Calculations on the (10$\bar{1}$0) Lu$_2$In surface in P6$_3$/mmc, no. 194 (LuIn-terminated, with 2 Lu beneath) with DFT (r2SCAN) yield an outer atoms move out from slab middle (Lu) of 0.01 Å and an outer atoms move out from slab middle (In) of -0.08 Å.
With DFT (r2SCAN), we obtain for the (001) surface of Rb2Zn3S4 in Ibam (ending in half a plane of Rb over 2 S) an outer atoms move out from slab middle (Rb) of -0.50 Å.
Calculations on the ($\bar{1}$11) Sn$_2$Se$_3$S surface in P$\bar{1}$, no. 2 (terminated by 2 Se, with 2 Sn beneath) with r2SCAN+rVV10 yield an outer atoms move out from slab middle (Se) of -0.10 Å.
Calculations on the (100) surface of BaSnO2 in P21/c (ending in O over Sn and O) with DFT (r2SCAN) yield an outer atoms move out from slab middle (O) of -0.59 Å.
With DFT (r2SCAN), we obtain for the (100) surface of PdPtAgZn in P4mm (ending in half a plane of PdPt over AgZn) an outer atoms move out from slab middle (Pd) of -0.16 Å and an outer atoms move out from slab middle (Pt) of -0.30 Å.
With r2SCAN+rVV10, we obtain for the (100) surface of Pb3SI3Br in P21/m (ending in I over I and Pb) an outer atoms move out from slab middle (I) of 0.07 Å.
With DFT (r2SCAN), we obtain for the (100) TiGeO$_4$ surface in I$\bar{4}$m2, no. 119 (TiGeO$_4$-terminated, with TiGeO$_4$ beneath) an outer atoms move out from slab middle (Ge) of -0.10 Å and an outer atoms move out from slab middle (Ti) of -0.18 Å.
With DFT (r2SCAN), we obtain for the (0001) surface of γ-MoC in P-6m2 (ending in half a plane of C over Mo) an outer atoms move out from slab middle (C) of -0.31 Å.